crystal & space group & system & functional & result \\
\hline
Zn$_5$S$_2$Se$_2$Te & R3m & +1.5% (10$\bar{1}$0) biaxial strain & SG4 & strain energy 3.200 meV per atom; ⟨σ$_∥$⟩ (tension positive) 1.670 GPa \\
Bi$_3$SbS$_3$Te$_3$ & Pm & -0.8% uniaxial deformation along [010] & SevenNet-0+D3(BJ) (machine-learned potential) & strain energy 0.198 meV per atom; tension-positive uniaxial stress -0.278 GPa \\
Ni$_4$Sn$_5$Ge$_3$ & P$\bar{4}$3m & +0.8% uniaxial deformation along [001] & r²SCAN & strain energy 0.458 meV per atom; tension-positive uniaxial stress 1.018 GPa \\
Ge2STe & Cm & +1% biaxial strain in the (001) plane, other dimensions held & GGA-PBEsol & strain energy 1.389 meV per atom; ⟨σ$_∥$⟩ (tension positive) 0.960 GPa \\
sodium gallate (NaGaO$_2$) & R$\bar{3}$m & +1% (0001) biaxial strain & r2SCAN+rVV10 & strain energy 2.388 meV per atom; ⟨σ$_∥$⟩ (tension positive) 3.726 GPa \\
InAl$_5$AsSb$_5$ & P3m1 & +3% biaxial strain parallel to (11$\bar{2}$0), zero out-of-plane strain & TM & strain energy 20.56 meV per atom; ⟨σ$_∥$⟩ (tension positive) 3.609 GPa \\
TiNiGe & Pnma & -1.5% (001) biaxial strain & r2SCAN+rVV10 & strain energy 6.027 meV per atom; ⟨σ$_∥$⟩ (tension positive) -4.869 GPa \\
Be$_3$ZnSeTe$_3$ & Pm & +1% (100) biaxial strain & PET-OMAD-S (machine-learned potential) & strain energy 1.709 meV per atom; ⟨σ$_∥$⟩ (tension positive) 1.243 GPa \\
zinc-blende CdS & F-43m & +1.5% uniaxial strain along [111], other dimensions held & vdW-DF2 & strain energy 1.164 meV per atom; tension-positive uniaxial stress 1.125 GPa \\
zinc-blende beryllium telluride & - & under +0.75% shear between [110] and [001] & r²SCAN & strain energy 0.207 meV per atom; τ 0.390 GPa \\
AlGa$_2$PAs$_2$ & I$\bar{4}$m2 & +1% uniaxial deformation along [100] & GFN1-xTB (tight binding) & strain energy 0.595 meV per atom; tension-positive uniaxial stress 0.830 GPa \\
Pb$_3$Sn$_3$S$_2$Se$_4$ & P$\bar{3}$m1 & under uniaxial strain of +2.25% in the [1$\bar{1}$00] direction, other dimensions fixed & PET-OMAD-S (machine-learned potential) & strain energy 3.298 meV per atom; tension-positive uniaxial stress 1.709 GPa \\